{"compound": "amorphous Si₃N₄, surface groups: 4.3 NH₂/nm² + 4.3 NH/nm²", "system": "MoO2Cl2 adsorbed on a full inhibitor layer of octylphosphonic acid (bound by OctPO3H2 + NH2* → PC8H18O3* + NH3; 4.3 per nm²), less one molecule per cell,, lateral cell area: 1.16 nm²", "method": "ωB97M-V//r²SCAN+rVV10", "remark": "not checked against measurements; one patch of a glass that a learned potential made; the reference layer relaxed to a lower form; the slab has a lower form", "molecular adsorption energy (negative if bound) [eV]": -0.59}
{"compound": "clean TiN(100)", "system": "bis(cyclopentadienyl)nickel adsorbed on a full inhibitor layer of aniline (bound by aniline → C6H6N* + ½ H2; 4.5 per nm²), less one molecule per cell,, lateral cell area: 1.78 nm²", "method": "r²SCAN+rVV10", "remark": "not checked against measurements", "molecular adsorption energy (negative if bound) [eV]": -0.69}
{"compound": "bare Ru(101̄0) slab", "system": "MoOCl4 adsorbed, lateral cell area: 0.92 nm²", "method": "optB88-vdW//r²SCAN+rVV10", "remark": "not checked against measurements; a bond of the adsorbed molecule is much longer than in the gas; its electronic state is in doubt; r2SCAN+rVV10's magnetism here may be an artefact", "molecular adsorption energy (negative if bound) [eV]": -5.72}
{"compound": "amorphous MoO₃ with 4.1 OH/nm² (model of the native oxide on Mo)", "system": "MoCl5 adsorbed on a full inhibitor layer of bis(dimethylamino)dimethylsilane (bound by SiMe2(NMe2)2 + H* → SiC4H12N* + C2H7N; 2.0 per nm²), less one molecule per cell,, lateral cell area: 1.46 nm²", "method": "r²SCAN+rVV10", "remark": "not checked against measurements; it binds more strongly between the inhibitors; one patch of a glass that a learned potential made", "molecular adsorption energy (negative if bound) [eV]": -1.45}
{"compound": "hydroxylated monoclinic ZrO2(-111), with 4.5 bridging OH per nm², carrying the product of O-H* + Ru(dmpd)2 → O-Ru(dmpd)* + Hdmpd", "system": "H2 adsorbed, lateral cell area: 1.33 nm²", "method": "HSE06-D3(BJ)//r²SCAN+rVV10", "remark": "not checked against measurements; includes a rearrangement of the surface; the precursor's own reaction is doubtful", "molecular adsorption energy (negative if bound) [eV]": -0.53}
{"compound": "bare Cu(111) slab", "system": "tricarbonyl(trimethylenemethane)ruthenium adsorbed on a full inhibitor layer of butyl(dimethylamino)dimethylsilane (bound by SiMe2(nBu)(NMe2) → SiC8H20N* + ½ H2; 1.3 per nm²), less one molecule per cell,, lateral cell area: 1.48 nm²", "method": "rev-vdW-DF2//r²SCAN+rVV10", "remark": "not checked against measurements", "molecular adsorption energy (negative if bound) [eV]": -0.58}
{"compound": "GaN(0001) fully covered by OH and H₂O in a 3:1 ratio, one per top Ga site", "system": "MoCl5 adsorbed, lateral cell area: 1.05 nm²", "method": "HSE06-D3(BJ)//r²SCAN+rVV10", "remark": "not checked against measurements; a lower, reacted state exists; includes a surface proton's move; the polar slab has an unscreened field; the slab has a lower form", "molecular adsorption energy (negative if bound) [eV]": -2.20}
{"compound": "HfO₂ (amorphous, 6.7 surface F per nm²)", "system": "HfCl4 adsorbed, lateral cell area: 1.19 nm²", "method": "optB88-vdW//r²SCAN+rVV10", "remark": "not checked against measurements; includes a rearrangement of the surface; one patch of a glass that a learned potential made; the slab has a lower form", "molecular adsorption energy (negative if bound) [eV]": -1.64}
{"compound": "wurtzite CoO(0001) with 5.7 bridging OH per nm² (a model of cobalt's native oxide), carrying the product of MoOF4 → MoOF3* + F*", "system": "H2 adsorbed, lateral cell area: 1.40 nm²", "method": "HSE06-D3(BJ)//r²SCAN+rVV10", "remark": "not checked against measurements; the precursor's own reaction is doubtful", "molecular adsorption energy (negative if bound) [eV]": -0.11}
{"compound": "bare W(110) slab", "system": "(diisopropylamino)silane adsorbed on a full inhibitor layer of aniline (bound by aniline → C6H6N* + ½ H2; 2.7 per nm²), less one molecule per cell,, lateral cell area: 1.48 nm²", "method": "rev-vdW-DF2//r²SCAN+rVV10", "remark": "not checked against measurements", "molecular adsorption energy (negative if bound) [eV]": -3.33}
{"compound": "amorphous SiO₂ with 4.1 OH/nm²", "system": "Co(CO)3(NO) adsorbed on a full inhibitor layer of (dimethylamino)trimethylsilane (bound by SiMe3(NMe2) + H* → SiC3H9* + C2H7N; 2.8 per nm²), lateral cell area: 1.45 nm²", "method": "rev-vdW-DF2//r²SCAN+rVV10", "remark": "not checked against measurements; one patch of a glass that a learned potential made; the slab has a lower form", "molecular adsorption energy (negative if bound) [eV]": -0.37}
{"compound": "bare Rh(111)", "system": "bis(ethylcyclopentadienyl)ruthenium adsorbed, 0.99 nm² cell", "method": "rev-vdW-DF2//r²SCAN+rVV10", "remark": "this method missed its lab check on desorption; crowded by its periodic images; its electronic state is in doubt; r2SCAN+rVV10's magnetism here may be an artefact; the adsorbed molecule has a nearly broken bond", "molecular adsorption energy (negative if bound) [eV]": -2.22}